DFT results

[DD-PBE0 on HSE06 geometries] alpha-quartz SiO2 (space group P3221), tin on the silicon site (Sn_Si), defect charge -1, electron spin 1/2, point symmetry ~C1 (remark: a lower, rearranged state exists): total spin population on the O atoms = 0.53 electrons, total spin population on the Si atoms = 0.01 electrons, total spin population on the Sn atoms = 0.46 electrons